Se2 Sn3 Te4 in P-3m1, using the Zr<sub>3</sub>Se<sub>2</sub>Te<sub>4</sub> cell parameters / rev-vdW-DF2 / density of states within about 0.2 eV of the Fermi level: 0.528 states/eV per atom
Ba1 In1 Ir1 Zn1 in R3m / r2SCAN meta-GGA / density of states within about 0.2 eV of the Fermi level: 0.651 states/eV per atom / mean Fermi velocity: 3.624 10⁵ m/s / Drude plasma energy (mean over directions): 3.633 eV / Drude plasma energy (in the basal plane): 4.117 eV / Drude plasma energy (along c): 2.386 eV / resistivity times mean free path, ρλ (mean over directions): 19.07 10⁻¹⁶ Ω m²